At the r2SCAN+rVV10 level, a shorted capacitor of polar (Pca21) Hf0.5Zr0.5O2 (001) between Mo(110) electrodes (8 cation planes thick, ordered alloy, bcc Mo strained to fit the film, abrupt single-domain model, polarization counted from cubic fluorite, polarized from bottom to top, with one added O atom between cation planes 7 and 8 from the bottom, one per 79 Å², neutral cell, planes counted from the interface that the polarization points away from) (remark: not checked against measurements; the defect may be spread over several sites) shows a layer-averaged cation Bader charge (cation layer 1) of 2.45 e, a layer-averaged cation Bader charge (cation layer 2) of 2.67 e, a layer-averaged cation Bader charge (cation layer 3) of 2.67 e, a layer-averaged cation Bader charge (cation layer 4) of 2.67 e, a layer-averaged cation Bader charge (cation layer 5) of 2.67 e and a layer-averaged cation Bader charge (cation layer 6) of 2.67 e.
At the r2SCAN+rVV10 level, a wurtzite-phase AlN(0001) layer between two vanadium (111) contacts held at the same potential (8 cation planes thick, bcc V strained to fit the film, abrupt single-domain model, planes counted from the interface that the polarization points away from) (remark: not checked against measurements; an electrode reconstructed) shows a layer-averaged cation Bader charge (cation layer 1) of 2.39 e, a layer-averaged cation Bader charge (cation layer 2) of 2.40 e, a layer-averaged cation Bader charge (cation layer 3) of 2.40 e, a layer-averaged cation Bader charge (cation layer 4) of 2.40 e, a layer-averaged cation Bader charge (cation layer 5) of 2.40 e and a layer-averaged cation Bader charge (cation layer 6) of 2.40 e.
At the r2SCAN+rVV10 level, a shorted thin-film capacitor of wurtzite-structured Zn0.67Mg0.33O(0001) with Al-terminated RuAl(001) as top and bottom electrodes (thickness 8 cation planes, zigzag-chain ordered alloy (minority cation), CsCl-type RuAl electrodes strained to the film's lattice, abrupt monodomain model, planes counted from the electrode P points away from) (remark: not checked against measurements; the electrode is strained by up to 5.9%) shows a layer-averaged cation Bader charge (cation layer 1) of 1.29 e, a layer-averaged cation Bader charge (cation layer 2) of 1.40 e, a layer-averaged cation Bader charge (cation layer 3) of 1.40 e, a layer-averaged cation Bader charge (cation layer 4) of 1.40 e, a layer-averaged cation Bader charge (cation layer 5) of 1.40 e and a layer-averaged cation Bader charge (cation layer 6) of 1.40 e.
According to r2SCAN+rVV10, a wurtzite Zn0.67Mg0.33O(0001) capacitor with Zr-terminated ZrB2(0001) electrodes under short-circuit boundary conditions (8 cation planes thick, ordered alloy with zigzag chains of the rarer cation, AlB2-type ZrB2 strained to fit the film, single domain, planes counted from the interface that the polarization points away from) (remark: not checked against measurements; an interface reacted) has a layer-averaged cation Bader charge (cation layer 1) of 0.99 e, a layer-averaged cation Bader charge (cation layer 2) of 1.39 e, a layer-averaged cation Bader charge (cation layer 3) of 1.40 e, a layer-averaged cation Bader charge (cation layer 4) of 1.41 e, a layer-averaged cation Bader charge (cation layer 5) of 1.40 e and a layer-averaged cation Bader charge (cation layer 6) of 1.40 e.
At the r2SCAN+rVV10 level, a shorted capacitor of tetragonal (P4mm) PbTiO3 (001) between O-ended IrO2(110) electrodes (11 cation planes thick, ending in PbO, rutile IrO2 strained to fit the film, single domain, planes counted from the interface that the polarization points away from) (remark: not checked against measurements; an electrode reconstructed; an interface reacted) shows a layer-averaged cation Bader charge (cation layer 1) of 1.55 e, a layer-averaged cation Bader charge (cation layer 2) of 2.24 e, a layer-averaged cation Bader charge (cation layer 3) of 1.42 e, a layer-averaged cation Bader charge (cation layer 4) of 2.28 e, a layer-averaged cation Bader charge (cation layer 5) of 1.43 e and a layer-averaged cation Bader charge (cation layer 6) of 2.28 e.
At the r2SCAN+rVV10 level, a wurtzite-phase AlN(0001) layer between two platinum (111) contacts held at the same potential (8 cation planes thick, fcc Pt strained to fit the film, abrupt single-domain model, with 1/3 N added for each outermost cation at its top interface, polarized away from the top interface, planes counted from the interface that the polarization points away from) (remark: not checked against measurements; an electrode reconstructed) shows a layer-averaged cation Bader charge (cation layer 1) of 2.40 e, a layer-averaged cation Bader charge (cation layer 2) of 2.40 e, a layer-averaged cation Bader charge (cation layer 3) of 2.40 e, a layer-averaged cation Bader charge (cation layer 4) of 2.40 e, a layer-averaged cation Bader charge (cation layer 5) of 2.40 e and a layer-averaged cation Bader charge (cation layer 6) of 2.40 e.
According to r2SCAN+rVV10, a polar tetragonal (P4mm) PbTiO3(001) slab between the (001) faces of two short-circuited iridium electrodes (16 cation planes thick, ending in TiO2 below and PbO above, fcc Ir strained to fit the film, abrupt single-domain model, polarized toward the top interface, planes counted from the interface that the polarization points away from) (remark: not checked against measurements) has a layer-averaged cation Bader charge (cation layer 1) of 2.21 e, a layer-averaged cation Bader charge (cation layer 2) of 1.43 e, a layer-averaged cation Bader charge (cation layer 3) of 2.28 e, a layer-averaged cation Bader charge (cation layer 4) of 1.42 e, a layer-averaged cation Bader charge (cation layer 5) of 2.28 e and a layer-averaged cation Bader charge (cation layer 6) of 1.42 e.
According to r2SCAN+rVV10, a shorted capacitor with a tetragonal BaTiO3 (001) ferroelectric layer (P4mm) on SrRuO3(001) with SrO termination and under Pt(001) (17 cation planes thick, ending in TiO2, cubic perovskite SrRuO3 and fcc Pt strained to fit the film, abrupt single-domain model, polarized away from the top interface, reached by spontaneous reversal from the opposite polarity, planes counted from the interface that the polarization points away from) (remark: not checked against measurements) has a layer-averaged cation Bader charge (cation layer 1) of 2.18 e, a layer-averaged cation Bader charge (cation layer 2) of 1.57 e, a layer-averaged cation Bader charge (cation layer 3) of 2.29 e, a layer-averaged cation Bader charge (cation layer 4) of 1.56 e, a layer-averaged cation Bader charge (cation layer 5) of 2.29 e and a layer-averaged cation Bader charge (cation layer 6) of 1.56 e.
At the r2SCAN+rVV10 level, the TiN/o-Hf0.5Zr0.5O2/TiN stack in short circuit ((001)-oriented Pca2_1 film, Ti-terminated (111) electrodes) (8 cation planes thick, ordered alloy, rock-salt TiN strained to fit the film, abrupt single-domain model, polarization counted from cubic fluorite, with Hf in place of all the outermost cations at its top interface, polarized away from the top interface, planes counted from the interface that the polarization points away from) (remark: not checked against measurements; the film became distorted at an interface) shows a layer-averaged cation Bader charge (cation layer 1) of 2.19 e, a layer-averaged cation Bader charge (cation layer 2) of 2.67 e, a layer-averaged cation Bader charge (cation layer 3) of 2.67 e, a layer-averaged cation Bader charge (cation layer 4) of 2.67 e, a layer-averaged cation Bader charge (cation layer 5) of 2.67 e and a layer-averaged cation Bader charge (cation layer 6) of 2.63 e.
According to r2SCAN+rVV10, a shorted capacitor of polar (Pca21) Hf0.5Zr0.5O2 (001) on Ti-ended TiN(111) and under Pd(111) (8 cation planes thick, ordered alloy, rock-salt TiN and fcc Pd strained to fit the film, abrupt single-domain model, polarization counted from cubic fluorite, polarized toward the top interface, planes counted from the interface that the polarization points away from) (remark: not checked against measurements; the top electrode is strained by up to 5.4%) has a layer-averaged cation Bader charge (cation layer 1) of 2.28 e, a layer-averaged cation Bader charge (cation layer 2) of 2.66 e, a layer-averaged cation Bader charge (cation layer 3) of 2.66 e, a layer-averaged cation Bader charge (cation layer 4) of 2.66 e, a layer-averaged cation Bader charge (cation layer 5) of 2.67 e and a layer-averaged cation Bader charge (cation layer 6) of 2.67 e.